Formula & Symmetry & Functional & Reflection dip wavelength λ_dip [nm] & Reflectance at the local minimum of the reflection spectrum [%] \\
\hline
Ti4MnIr5 & P4/mmm & r2SCAN & 730 & 48 \\
SrY3Mg4 & P4/mmm & r2SCAN & 390 & 45 \\